First-principles data

| Compound | Space group | System | Functional | Remark | Formation energy from the elements [eV/atom] | experimental value |
|---|---|---|---|---|---|---|
| NiAs-type cobalt monoarsenide | - | - | r²SCAN | - | -0.20 | CoAs (Pnma): formation enthalpy = -56.9 kJ/mol |
| RhNiAl<sub>2</sub> | P4/mmm | - | PBEsol | - | -0.85 | - |
| YNbO4 | P-4m2 | - | LDA | - | -3.40 | - |
| half-Heusler TaFeSb | - | - | PBEsol | - | -0.36 | - |
| full-Heusler TiRu<sub>2</sub>Al | - | - | RPBE | - | -0.74 | - |
| ordered Sn<sub>0.5</sub>Ge<sub>0.5</sub>Te | - | 2D slab | MS2 | doubtful: it includes the strain energy of another functional's geometry | -0.07 | - |
| Cd<sub>2</sub>Zn<sub>2</sub>S<sub>3</sub>Se | P3m1 | - | PBEsol | - | -0.66 | - |
| hexagonal Ti<sub>3</sub>Sn | - | - | PET-OMAD-S (machine-learned potential) | - | -0.35 | - |
| CaGa2As2 | R-3m | - | PBE | - | -0.64 | - |
| Mg<sub>4</sub>GaSb | R-3m | - | optB88-vdW | doubtful: it includes the strain energy of another functional's geometry | -0.28 | - |
| orthorhombic BaCl2 | Pnma | - | r2SCAN+rVV10 | doubtful: it includes the strain energy of another functional's geometry | -2.98 | formation enthalpy = -205.28 kcal/mol (291 K) |
| ordered In<sub>0.75</sub>Ga<sub>0.25</sub>P | R3m | - | r²SCAN | doubtful: it includes the strain energy of another functional's geometry | -0.37 | - |
| Hf2ZrSnO8 | C2/m | - | r2SCAN+rVV10 | doubtful: it includes the strain energy of another functional's geometry | -3.34 | - |
| ordered Sn<sub>0.1</sub>Ge<sub>0.9</sub> | Imm2 | - | PBE+SOC | doubtful: it includes the strain energy of another functional's geometry | 0.03 | - |
| Ba<sub>2</sub>ScTaO<sub>6</sub> | P4/mmm | - | PBE | doubtful: it includes the strain energy of another functional's geometry | -3.10 | - |
| Na2ZnS2 | Ibam | - | PBE | - | -0.98 | - |
| HgZn<sub>3</sub>S<sub>2</sub>Te<sub>2</sub> | P3m1 | - | PBEsol | - | -0.39 | - |
| In2GaPSb2 | P3m1 | - | PET-OMAD-S (machine-learned potential) | - | -0.10 | - |
| Cd5Se4Te | I-4m2 | - | optB88-vdW | - | -0.60 | - |
| Mo<sub>3</sub>Ti<sub>4</sub>N<sub>7</sub> | C2/m | - | PET-OMAD-S (machine-learned potential) | - | -1.29 | - |
| zinc-blende Si<sub>0.5</sub>Sn<sub>0.5</sub> | - | - | PW91 | - | 0.15 | - |
| In2GaAlSe6 | Cm | - | PBE | doubtful: it includes the strain energy of another functional's geometry | -0.60 | - |
| WTiCN | R3m | - | SCAN | doubtful: it includes the strain energy of another functional's geometry | -0.74 | - |
| ordered In<sub>0.5</sub>Al<sub>0.5</sub>N | P3m1 | - | PET-OMat-S+D3(BJ) (machine-learned potential) | - | -0.68 | - |
| Ta<sub>2</sub>CS | R-3m | - | r²SCAN | - | -0.79 | - |
| ScCu2GaO4 | C2/m | - | PBE | doubtful: it includes the strain energy of another functional's geometry | -1.77 | - |
| Sr<sub>2</sub>ZrRuO<sub>6</sub> | I4/m | - | MACE-MPA-0 (machine-learned potential) | - | -2.66 | - |
| Ba<sub>2</sub>BiNbO<sub>6</sub> | Amm2 | - | MACE-MPA-0 (machine-learned potential) | - | -2.52 | - |
| Si<sub>2</sub>CGe | P-4m2 | - | PBE | doubtful: it includes the strain energy of another functional's geometry | 0.33 | - |
| zinc-blende GaAs | F-43m | - | PBE | - | -0.35 | formation enthalpy = -17 kcal/mol (298 K) |
| SnGeSi2O8 | Pmmm | - | SCAN | doubtful: it includes the strain energy of another functional's geometry | -2.24 | - |
| WSnSe<sub>4</sub> | P3m1 | - | optB88-vdW | doubtful: it includes the strain energy of another functional's geometry | -0.17 | - |